DFT results

formula  space group  case  theory  result
Y2Pt3Pd3  Pmmm  +1% biaxial strain in the (001) plane  SevenNet-0 (machine-learned potential)  energy difference ΔE with respect to the unstrained lattice 1.544 meV per atom; half-trace of the in-plane stress tensor (compression negative) 1.360 GPa
Mg2HgCdTe4  P3m1  -  MACE-MPA-0 (machine-learned potential)  C44 10.69 GPa; ν_VRH 0.334; polycrystalline longitudinal sound velocity 3.160 km s⁻¹; polycrystalline transverse sound velocity 1.579 km s⁻¹; Debye temperature from elastic constants 159.9 K
W₂Nb₅  R3̄m  -  PET-OMat-S (machine-learned potential)  formation energy per atom -0.01 eV per atom
Sc₆CSb  R3̄  -  DFT (PBEsol)  formation energy per atom -0.44 eV per atom